Calculated properties

Compound; Space group; Case; Theory; Density of states within about 0.4 eV of the Fermi energy [states/eV per atom]
TiPtS₃Te; P3m1; arsenic substitutional on sulfur (site 3 of 3), dopant: As, 8.33%; LDA; 0.496